Simulation summary

Compound & Symmetry & Case & experiment & Method & Remark & Result \\
\hline
dissociative electron attachment to gas-phase InCl$_{3}$(THF) yielding Cl⁻ and InCl$_{2}$(THF) & - & thf: tetrahydrofuran & - & r2SCAN-D4//ωB97X-D3(BJ) & not checked against measurements & minimum energy thermochemically required for the reaction at 0 K 0.36 eV \\
Mo(CH3C(CH2)(CH3)N)((CH3)3CN)Cl2 adsorbed on Mo(110) & - & - & - & rev-vdW-DF2 & - & longest C-C bond length in the adsorbate 1.56 Å; length of the longest Mo-N bond within the adsorbed species 2.13 Å; length of the longest C-N bond within the adsorbed species 1.52 Å; length of the longest Mo-Cl bond within the adsorbed species 2.93 Å \\
gaseous RhCp(C4H6)⁻ & - & anion of: (butadiene)(cyclopentadienyl)rhodium & - & ωB97M-V//ωB97X-D3(BJ) & the ion is at best metastable & spin multiplicity of the ground state 2 \\
one H atom captured in an O vacancy in a-InGaZnO_x (In:Ga:Zn = 3:1:2) & - & 17 sites able to capture electrons sampled, E$_{F}$ − E$_{CBM}$ = 0 & - & HISS & a learned potential made the glass; not checked against measurements & proportion of sites with equilibrium charge state +1 100 % \\
rock salt-type ZnO:Na,Al (16.7% Na, 16.7% Al, relative to all cations) & - & σ = 0, single SQS configuration, Zn$_{32}$Na$_{8}$Al$_{8}$O$_{48}$ & - & r2SCAN+rVV10 & - & V per cation 19.13 Å³ \\
5-atom Ta cluster on the bare, p(2×2)-reconstructed Si(100) surface with buckled dimers & - & lowest-energy isomer identified, without surface reaction & - & GGA-PBEsol & the same calculation in r2SCAN+rVV10 missed its lab check; an atom lies within the surface; a larger cell may hold a lower, longer shape; rests on an intact structure that is metastable against reacting with the surface & ΔE per atom relative to bulk metal 1.07 eV; mean adsorption energy per atom relative to free atoms (positive = exothermic) 7.87 eV; splitting energy into 3-atom + 2-atom adsorbed clusters 2.35 eV \\
gaseous Te(SiH3)Cl & - & name: chloro(silyl)tellurium & - & ωB97X-D3(BJ) & - & distance between Te and Si 2.471 Å; distance between Te and Cl 2.337 Å; angle between the Te–Cl and Te–Si bonds 92 ° \\
aqueous [CoCl6]³⁻ & - & octahedral, singlet & - & ωB97M-V/SMD//B3LYP-D4 with no outer waters & a closed shell was kept, though an open one is lower & HOMO level -8.405 eV; LUMO energy (may be a diffuse state) -0.007 eV; continuum solvation free energy ΔG$_{solv}$ -1515.5 kJ mol⁻¹; dipole moment (origin at the center of mass) 0.02 D \\
Pt2Si & I4/mmm & (211) surface, outer planes as cut: Pt/Pt/Si/Pt at depths of 0.0/0.8/1.3/1.7 Å, axes: 4.0 × 4.0 × 6.0 Å & Pt2Si (I4/mmm): work function = 5.6 eV & optB88-vdW//rev-vdW-DF2 & not checked against measurements & work function φ 5.54 eV \\
α-cristobalite SiO2(101) with 4.9 single silanols per nm² & - & C atom (in C12H33N4Ti; bonded to 3 H and N; one of 4 alike) of reacted Ti(NEtMe)4 (turned into C12H33N4Ti (with H from the slab, on O)), coverage 0.61 per nm² & - & PBEsol ΔSCF on r2SCAN+rVV10 geometries & not checked against measurements; other products may be lower & core-level C 1s binding-energy shift (relative to C bonded to 3 H and N in gaseous Ti(NEtMe)4) -0.11 eV \\
Cu & No. 225 & manganese-vacancy complex (V$_{Cu}$–Mn$_{Cu}$), at the lowest point of the migration energy curve & - & r²SCAN & - & local magnetic moment on the solute atom 4.0 μB; difference in total spin moment between the defective and perfect supercells, M(defect) − M(perfect) 4.5 μB \\
a-Al$_{2}$O$_{3}$ with an OH site density of 7.2 sites/nm² & - & tetrakis(dimethylamido)molybdenum adsorbed on a full inhibitor layer of aniline (bound by aniline + OH* → C6H6N* + H2O; 4.5 per nm²), less one molecule per cell,, slab cell with a surface area of 1.11 nm² & - & transition-state theory on HSE06-D3(BJ)//r2SCAN+rVV10 & not checked against measurements; one patch of a glass that a learned potential made; the slab has a lower form; with estimated vibrations & log10[k$_{des}$,mol (s⁻¹)] at 150 °C 10.6; log10[k$_{des}$,mol (s⁻¹)] at 250 °C 12.2 \\
the gas-phase ion-pair formation e⁻ + MgCp → Mg⁺ + Cp⁻ + e⁻ & - & - & - & B2GP-PLYP-D3(BJ)//ωB97X-D3(BJ) & not checked against measurements & minimum energy thermochemically required for the reaction at 0 K 7.70 eV \\
amorphous InGaZnO4 of low density (5.24 g/cm³) & - & O atom (neighbours Zn at 1.96 Å (which has 4 O), Zn at 1.98 Å (4 O), In at 2.19 Å (6 O), In at 2.22 Å (4 O); 2.51 Å from the defect) at an O vacancy (charge 0; the missing O was bonded to 2 In and 1 Zn; nearest metals In at 1.6 Å, In at 1.7 Å, Zn at 2.2 Å, Ga at 3.2 Å and Zn at 3.3 Å) & - & r²SCAN & such values missed their lab check; a learned potential made the glass & ¹⁷O quadrupole coupling constant (C_Q) -2.03 MHz; quadrupole asymmetry parameter η 0.69 \\
B3-type GaN with cation-site occupancies of 4.17% Zn and 4.17% Hf & - & σ = 0, single SQS configuration, Ga$_{44}$Zn$_{2}$Hf$_{2}$N$_{48}$ & - & DFT-LDA & not checked against measurements & a-axis length 4.478 Å \\
wurtzite GaN with Mg on 8.33% of the cation sites and Hf on 8.33% of the cation sites & - & stress-free, one quasi-random Ga40Mg4Hf4N48 cell & - & GGA-PBEsol & not checked against measurements & a-axis length 3.233 Å; lattice constant c 5.200 Å \\